InP (F4̄3m, no. 216), sheared along [11̄0] on (110), cell otherwise free to relax by r²SCAN -> shortest In-P distance (among the unstrained crystal's neighbours, at the highest stress) 2.6 Å, longest In-P distance (among the unstrained crystal's neighbours, at the highest stress) 2.61 Å
gas-phase reaction [In(CF3)3]2 → 2 In(CF3)3 by PBE0-D3(BJ) (remark: the dimer is a loose pair) -> dissociation enthalpy at 298 K 62.3 kJ/mol, reaction entropy at 298 K and 1 bar 240 J/(mol K)